| Formula | Theory | Remark | Result |
|---|---|---|---|
| GaAs0.375Sb0.625/In0.4375Al0.25Ga0.3125As0.4375Sb0.5625 heterojunction on a (001) InP substrate | HSE06 + SOC | - | electron barrier from the first layer into the second layer 0.0415 eV; hole barrier from the first layer into the second layer -0.00460 eV; calculated band gap Eg of the first layer 0.648 eV; calculated band gap Eg of the second layer 0.685 eV |
| GaAs/In0.0625Al0.75Ga0.1875As0.9375Sb0.0625 heterojunction on a (001) GaAs substrate | HSE06 + SOC | - | electron barrier from the first layer into the second layer 0.187 eV; hole barrier from the first layer into the second layer 0.262 eV; calculated band gap Eg of the first layer 1.30 eV; calculated band gap Eg of the second layer 1.75 eV |
| In0.75Ga0.25As0.8125P0.1875/InP on InP(110) | HSE06 + SOC | - | electron barrier from the first layer into the second layer 0.299 eV; hole barrier from the first layer into the second layer 0.440 eV; calculated band gap Eg of the first layer 0.646 eV; calculated band gap Eg of the second layer 1.38 eV |
| YScO3/KTaO3 on KNbO3(001) | a dielectric-dependent hybrid + SOC | this method failed a lab check: barrier for electrons | electron barrier from the first layer into the second layer -2.77 eV |